First-principles data

1. Tl2SeBr6 in I4/m, (101) surface, 11.8 Å film: DFT-LDA (remark: doubtful: it includes the strain energy of another functional's geometry) surface energy 0.10 J/m²
2. Ca2MgAg3 in No. 164, (10-10) face, t_film = 8.7 Å: HSEsol (remark: doubtful: it includes the strain energy of another functional's geometry) surface energy 0.78 J/m²
3. Zr5MnSb2 in No. 140, (101) face, t_film = 12.2 Å: DFT-LDA (remark: doubtful: it includes the strain energy of another functional's geometry) surface energy 1.83 J/m²
4. CrNbCN in No. 160, (11-20) face, t_film = 4.6 Å: r2SCAN meta-GGA (remark: doubtful) surface energy 3.01 J/m²
5. Ru5PdGa6 in No. 71, (001) face, t_film = 6.4 Å: r2SCAN meta-GGA surface energy 1.88 J/m²
6. Pt4Pd5Ge4 in No. 87, (101) face, t_film = 11.1 Å: DFT (PBEsol) surface energy 1.45 J/m²
7. TaNiGe in Pnma, (001) surface, 14.2 Å film: r2SCAN+rVV10 surface energy 2.93 J/m²
8. TaMo in I4/mmm, (110) surface, 14.4 Å film: EAM (force field) surface energy 2.50 J/m²
9. Ag3Al7 in No. 12, (110) face, t_film = 5.8 Å: HSEsol (remark: doubtful: it includes the strain energy of another functional's geometry) surface energy 0.87 J/m²
10. Si4CGe3 in P3m1, (11-20) surface, 7.4 Å film: vdW-DF2 (remark: doubtful: it includes the strain energy of another functional's geometry) surface energy 0.37 J/m²
11. RhPt2Ni2Al5 in No. 123, (110) face, t_film = 6.2 Å: r2SCAN meta-GGA surface energy 1.54 J/m²
12. BeH2 in I-42d, (110) surface, 11.1 Å film: PET-OMat-S (machine-learned potential) surface energy 0.92 J/m²
13. Sr2Au2Al in No. 43, (100) face, t_film = 5.4 Å: SevenNet-0 (machine-learned potential) surface energy 0.47 J/m²
14. Ba2MnO4 in No. 139, (001) face, t_film = 13.1 Å: HSE03 (remark: not the ground state; doubtful: it includes the strain energy of another functional's geometry) surface energy 0.29 J/m²
15. LuBiO4 in No. 13, (001) face, t_film = 8.1 Å: SevenNet-l3i5 (machine-learned potential) (remark: doubtful) surface energy 0.91 J/m²
16. Ti3VC2N2 in No. 8, (010) face, t_film = 7.4 Å: WC (remark: doubtful: it includes the strain energy of another functional's geometry) surface energy 3.34 J/m²